DFT results

Formula, Space group, Case, Functional, Remark, Result
trigonal Li2TiF6, P-31m, under +3.38% shear between [0001] and [1-100], PET-MAD-S 1.6 (machine-learned potential), -, strain energy Es 1.802 meV per atom; shearing stress 1.693 GPa
cubic Ba4O3, P-43m, "under biaxial strain of +3.6% in the (111) plane, other dimensions fixed", MACE-MPA-0 (machine-learned potential), -, strain energy Es 12.37 meV per atom; mean in-plane normal stress in the tension-positive convention 1.552 GPa
rhombohedral CNH6F, R3m, (0001)-plane biaxial strain: +1.5%, PBEsol+D3(BJ), -, strain energy Es 0.548 meV per atom; mean in-plane normal stress in the tension-positive convention 0.729 GPa
epsilon-Ag3Sn, Pmmn, -1.5% [010] uniaxial strain, PBEsol, -, "strain energy Es 1.190 meV per atom; uniaxial stress (+ tensile, − compressive) -1.482 GPa"
rhombohedral CsWBr6, R-3m, (0001)-plane biaxial strain: +1.5%, HSE06, -, strain energy Es 0.518 meV per atom; mean in-plane normal stress in the tension-positive convention 0.108 GPa
orthorhombic Al2NP, Pmn21, (001)-plane biaxial strain: +3%, TPSS, -, strain energy Es 22.48 meV per atom; mean in-plane normal stress in the tension-positive convention 7.783 GPa
rhombohedral LaAlO3, -, "under biaxial strain of -4.5% in the (0001) plane, other dimensions fixed", PBEsol, -, strain energy Es 73.53 meV per atom; mean in-plane normal stress in the tension-positive convention -27.11 GPa
zinc blende CdS, -, +2% [110] uniaxial strain, PET-OMAD-S (machine-learned potential), -, "strain energy Es 1.443 meV per atom; uniaxial stress (+ tensile, − compressive) 0.941 GPa"
rhombohedral LaZnPO, R-3m, -4.5% [11-20] uniaxial strain, r²SCAN, -, "strain energy Es 18.35 meV per atom; uniaxial stress (+ tensile, − compressive) -7.085 GPa"
trigonal Sn2GeSe3, P3m1, (11-20)-plane biaxial strain: +1.6%, MACE-MPA-0 (machine-learned potential), doubtful, strain energy Es 2.352 meV per atom; mean in-plane normal stress in the tension-positive convention 0.691 GPa
tetragonal InSn, P4/mmm, -2% [100] uniaxial strain, SevenNet-0 (machine-learned potential), -, "strain energy Es 0.457 meV per atom; uniaxial stress (+ tensile, − compressive) -0.280 GPa"
Zn5S2Se2Te, R3m, "+3% biaxial strain in the (10-10) plane, other dimensions held", r²SCAN, -, strain energy Es 18.23 meV per atom; mean in-plane normal stress in the tension-positive convention 4.042 GPa
alpha-TeO2, P41212, -3% biaxial strain in the (110) plane, PBEsol, -, strain energy Es 13.89 meV per atom; mean in-plane normal stress in the tension-positive convention -5.748 GPa
rhombohedral CaHgCl2, R-3m, under +1.12% shear between [0001] and [11-20], r²SCAN, -, strain energy Es 0.026 meV per atom; shearing stress 0.022 GPa
Sr2Ca2SbBiO, I4mm, +2% uniaxial strain along [001], PBEsol, -, "strain energy Es 2.292 meV per atom; uniaxial stress (+ tensile, − compressive) 1.287 GPa"
tetragonal ZnAl2Se4, P-42m, +0.75% [110] uniaxial strain, PBEsol, -, "strain energy Es 0.324 meV per atom; uniaxial stress (+ tensile, − compressive) 0.626 GPa"